First-principles data

## zinc(II) sulfide (No. 156), -0.8% biaxial strain in the (11-20) plane
HSE06 hybrid DFT results
mean electron mass: 0.20 m_e
experiment: unstrained ZnS (phase not stated): electron mass = 0.28 m_e (300 K)

## AlMg2SbN4 (No. 31), +0.75% uniaxial strain along [001]
DFT (PBEsol) results
mean electron mass: 0.22 m_e

## NaIBr2 (R-3m)
SCAN results
mean electron mass: 0.46 m_e

## In2MgSiO6 (No. 148), on the lattice of MgY2SiO6
DFT (PBEsol) results
mean electron mass: 0.28 m_e

## Zn4CdS2Se3 (No. 44), -2% biaxial strain in the (100) plane
r2SCAN meta-GGA results
mean electron mass: 0.15 m_e

## TaSrSbO6 (No. 149)
HSE06 hybrid DFT results
mean electron mass: 0.58 m_e

## SnGeSe2 (No. 6), +1.5% uniaxial strain along [010], other dimensions held
r2SCAN+rVV10 results
mean electron mass: 0.34 m_e

## MgCa5Te5S (No. 8), -0.75% biaxial strain in the (100) plane
HSE06 hybrid DFT results
remark: doubtful
mean electron mass: 0.36 m_e

## ZnLi2Br2I2 (No. 1), -1% uniaxial strain along [010]
SG4 results
mean electron mass: 0.38 m_e

## CS14 (No. 166), at 3 GPa
DFT-LDA results
mean electron mass: 0.49 m_e

## Ac2La4O8IBr (I4/mmm)
r2SCAN meta-GGA results
mean electron mass: 1.55 m_e

## GaAlZn2Ag2Te6 (No. 1)
r2SCAN meta-GGA results
mean electron mass: 0.12 m_e

## InCdBr3 (No. 62)
DFT (PBEsol) results
remark: doubtful
mean electron mass: 0.71 m_e

## Zn6SSe2Te3 (Pm), +3% biaxial strain in the (001) plane
DFT (PBEsol) results
mean electron mass: 0.09 m_e

## Zn2In2N2SO (Pm)
HSE06 hybrid DFT results
mean electron mass: 0.13 m_e

## lanthanum yttrium oxide (No. 148), +1.5% biaxial strain in the (11-20) plane, other dimensions held
DFT (PBEsol) results
mean electron mass: 0.55 m_e